First-principles data

Formula	Space group	System	Theory	Result
CePd2In	P63/mmc	(10-10) slab, 11.9 Å slab	GGA-PBEsol	vacuum work function 3.38 eV
HfTiSi4	F222	(110) surface, 8.4 Å film	rVV10	D(E) averaged from about 0.2 eV below to about 0.2 eV above EF 0.611 states/eV per atom